Simulation summary

tetragonal HfY<sub>2</sub>Si (space group P4/nmm); r²SCAN (remark: the magnetic order is undecided); net moment: 0.0 μB per atom
tetragonal AlMnSi (space group P4/nmm); r²SCAN; bulk modulus: 135 GPa
orthorhombic RuCrP(112) slab (space group Pnma); r²SCAN; surface energy: 1.9 J/m²
Pd5Te3 (space group C2); r²SCAN+rVV10; density: 9.28 g/cm³; energy above competing phases: 18 meV/atom; cohesive energy: 4.07 eV/atom; states at Fermi level: 0.35 per eV per atom
Co2NbSi (space group P21/m); r²SCAN; energy of formation: -0.4 eV per atom
rhombohedral CrMnLiS<sub>3</sub> (space group R3c); r²SCAN; spin polarisation of a current along its best direction: 0.00 %; largest altermagnetic splitting: 0.00 eV; mean altermagnetic splitting: 0.000 eV; lead of the best altermagnetic order over the best other: -2.6 meV per magnetic atom
InGe3N3 (space group C2/c); r²SCAN; density: 4.99 g/cm³; cohesive energy: 4.01 eV/atom
trigonal VNbO<sub>4</sub>F<sub>2</sub> (space group P3); r²SCAN+rVV10; volume: 12 Å³ per atom
orthorhombic FeGeTe<sub>3</sub> (space group Pca2<sub>1</sub>); r²SCAN+rVV10; density: 7.14 g/cm³; energy above competing phases: 71 meV/atom; cohesive energy: 3.32 eV/atom; states at Fermi level: 0.03 per eV per atom
monoclinic NbRuO<sub>5</sub> (space group P2<sub>1</sub>/c); HSE06+D3; largest atomic moment: 1.28 μB; magnetisation: 0.00 T
trigonal SnZnN<sub>2</sub> (space group P3m1); r²SCAN+rVV10; density: 7.29 g/cm³; energy above competing phases: 116 meV/atom; cohesive energy: 3.72 eV/atom
Rb2PdCr2Te4 (space group Fddd); r²SCAN+rVV10; energy of formation: -0.7 eV per atom